{"formula": "short-circuited Mo(110)/wurtzite Al0.67Sc0.33N(0001)/Mo(110) capacitor", "case": "8 cation planes thick, ordered alloy with zigzag chains of the rarer cation, bcc Mo strained to fit the film, single domain, with Ga in place of all the outermost cations at its top interface, polarized toward the top interface", "xc": "HSE06 band edges on the r2SCAN+rVV10 line-up", "remark": "this method missed its lab check", "EC − EF at the interface that the polarisation points away from [eV]": 1.28, "Φn (P pointing toward the interface) [eV]": 2.39, "p-type Schottky barrier with polarisation pointing away from the interface [eV]": 2.97, "hole SBH at the interface on the head side of the polarization vector [eV]": 1.86}